Calculated properties

We ran r²SCAN+D3(BJ) on monoclinic Au2CS3 (P21/m) and found that its average distance from the Au site to its 5 nearest neighbors is 2.785 Å.